DFT results

formula  system  theory  remark  result
gaseous Si(NMe2)2(NEtMe)  name: bis(dimethylamido)(ethylmethylamido)silicon  r2SCAN-D4//ωB97X-D3(BJ)  not checked against measurements  vertical ionization energy 6.05 eV; adiabatic ionization energy 4.96 eV; vertical electron affinity -0.02 eV; adiabatic electron affinity 0.90 eV; anion vertical detachment energy 1.60 eV
gaseous LaMe2  name: dimethyllanthanum  ωB97M-V//ωB97X-D3(BJ)  not checked against measurements  vertical ionization energy 5.24 eV; adiabatic ionization energy 5.11 eV; vertical electron affinity 0.77 eV; adiabatic electron affinity 0.81 eV; anion vertical detachment energy 0.81 eV
gaseous MoO2(OEt)  name: ethoxodioxomolybdenum  r2SCAN-D4//ωB97X-D3(BJ)  not checked against measurements  vertical ionization energy 8.66 eV; adiabatic ionization energy 8.35 eV; vertical electron affinity 1.35 eV; adiabatic electron affinity 1.58 eV; anion vertical detachment energy 1.64 eV
gaseous Fe(CO)4(NH3)  name: amminetetracarbonyliron  r2SCAN-D4//ωB97X-D3(BJ)  not checked against measurements; the double hybrid and the other functionals disagree  vertical ionization energy 7.74 eV; adiabatic ionization energy 7.15 eV; adiabatic electron affinity (the anion is in loosely held pieces) 1.67 eV